Calculated properties

At the HSE level, the (11-20) surface of CdZn3Te4 [R3m] (10.9 Å film) shows an electron affinity of 3.33 eV. At the GGA-PBEsol level, HfZr3N2 [Amm2] (remark: without LO-TO splitting) shows an ω_max(Γ) of 559 1/cm.